DFT results

1. Sr$_3$Ga$_3$Ge$_2$TaO$_{14}$ (P321), Pb substituting for Ga, 1 in every 6 substituted: DFT-PBEsol substitution energy 3.75 eV